{"formula": "ordered AlP0.8Sb0.2", "sg": "I-4", "case": "(001) plane strained biaxially by -3%", "xc": "r²SCAN", "energy difference ΔE with respect to the unstrained lattice [meV atom⁻¹]": 16.82, "⟨σ∥⟩ (tension positive) [GPa]": -4.212}
{"formula": "ordered Ga0.25Al0.75P0.75Sb0.25", "sg": "Cm", "case": "uniaxial strain ∥ [010]: -3%, transverse dimensions constant", "xc": "r²SCAN", "energy difference ΔE with respect to the unstrained lattice [meV atom⁻¹]": 9.514, "applied uniaxial stress (σ > 0 for tension) [GPa]": -4.631}
{"formula": "GaCo2Sc3", "sg": "P4/mmm", "case": "uniaxial strain ∥ [001]: -3.6%, transverse dimensions constant", "xc": "PBEsol", "remark": "doubtful", "energy difference ΔE with respect to the unstrained lattice [meV atom⁻¹]": 10.27}
{"formula": "La2CaTe3", "sg": "P-3m1", "case": "+1.8% shear, axes [0001] and [1-100]", "xc": "PET-OMat-S (machine-learned potential)", "energy difference ΔE with respect to the unstrained lattice [meV atom⁻¹]": 1.328, "shearing stress [GPa]": 0.698}
{"formula": "ordered Sn0.125Ge0.125Si0.75", "sg": "P-42m", "case": "(001) plane strained biaxially by +1.2%", "xc": "r²SCAN", "energy difference ΔE with respect to the unstrained lattice [meV atom⁻¹]": 3.055, "⟨σ∥⟩ (tension positive) [GPa]": 1.846}
{"formula": "ordered In0.5Ga0.5As0.75Sb0.25", "sg": "P3m1", "case": "uniaxial strain ∥ [1-100]: +1.6%, transverse dimensions constant", "xc": "PET-OMAD-S (machine-learned potential)", "energy difference ΔE with respect to the unstrained lattice [meV atom⁻¹]": 1.641, "applied uniaxial stress (σ > 0 for tension) [GPa]": 1.215}
{"formula": "ordered Al0.75In0.25Se", "sg": "Pm-3m", "case": "uniaxial [110] strain of +0.8%", "xc": "r²SCAN", "energy difference ΔE with respect to the unstrained lattice [meV atom⁻¹]": 0.269, "applied uniaxial stress (σ > 0 for tension) [GPa]": 0.478}
{"formula": "ZrYF6", "sg": "Fm-3m", "case": "uniaxial [110] strain of +0.5%", "xc": "PET-OMAD-S (machine-learned potential)", "energy difference ΔE with respect to the unstrained lattice [meV atom⁻¹]": 0.048, "applied uniaxial stress (σ > 0 for tension) [GPa]": 0.126}
{"formula": "LiSn2I5", "sg": "C2", "case": "+1% uniaxial strain along [100]", "xc": "PBEsol", "energy difference ΔE with respect to the unstrained lattice [meV atom⁻¹]": 0.201, "applied uniaxial stress (σ > 0 for tension) [GPa]": 0.169}
{"formula": "WN2", "sg": "Fd-3m", "case": "(001) plane strained biaxially by +1.2%", "xc": "PET-OMAD-S (machine-learned potential)", "energy difference ΔE with respect to the unstrained lattice [meV atom⁻¹]": 1.898, "⟨σ∥⟩ (tension positive) [GPa]": 1.002}
{"formula": "KFrF2", "sg": "R-3m", "case": "(0001) plane strained biaxially by -3.6%", "xc": "PBEsol", "energy difference ΔE with respect to the unstrained lattice [meV atom⁻¹]": 8.890, "⟨σ∥⟩ (tension positive) [GPa]": -1.781}
{"formula": "Cu5Ga", "sg": "Cmmm", "case": "+2% biaxial strain in the (001) plane", "xc": "PET-OMat-S (machine-learned potential)", "energy difference ΔE with respect to the unstrained lattice [meV atom⁻¹]": 2.868, "⟨σ∥⟩ (tension positive) [GPa]": 1.759}